DFT results

Q: What does r2SCAN-D4//ωB97X-D3(BJ) give for the gas-phase abstraction pathway from Si(CH3)4 + H to Si(CH2)(CH3)3 + H2 (remark: the same calculation in ωB97M-V missed its lab check on activation energies)?
A: The Δ‡H at 298 K (doublet PES, referenced to separated reactants) is 8.0 kJ mol⁻¹.

Task: estimate the harmonic transition-state theory on RPBE//rev-vdW-DF2 result for the decomposition of surface-bound SiI3N(CH3)2 to surface-bound N(CH3)2 and SiI3 on silicon-terminated Mo5Si3(110) (remark: the path may rise further; only an estimate, as no saddle converged; the reactant is unbound in this method, so this means little).
Answer: 200 °C forward rate constant, log10(k/s⁻¹) 10.7, 300 °C forward rate constant, log10(k/s⁻¹) 10.9 and 400 °C forward rate constant, log10(k/s⁻¹) 11.1

Task: estimate the B2GP-PLYP-D3(BJ)//ωB97X-D3(BJ) result for the gas-phase dissociative ionization e⁻ + VEt4 → VEt3 + C2H5⁺ + 2 e⁻ (remark: not checked against measurements).
Answer: thermodynamic threshold (T = 0 K) 10.26 eV

Task: estimate the PBEsol at r2SCAN's lattice result for a Hf–N defect pair (Hf_Al–N_O) in rhombohedral LaAlO3 (C1-symmetric defect with net charge +2).
Answer: N–O bond length at the defect 1.510 angstrom